Simulation summary

crystal & system & method & remark & adsorption energy (negative if bound) [eV] & adsorption energy relative to ½ F2 [eV] \\
\hline
atomic F adsorbed on chlorinated rutile TiO2(110), with 2.6 terminal Cl and 2.6 bridging Cl per nm² & adsorbate surface density 0.87 × 10¹⁸ m⁻² & ωB97M-V//r2SCAN+rVV10 & not checked against measurements; depends on the slab's thickness; a bond of the surface opens & -3.03 & -2.22 \\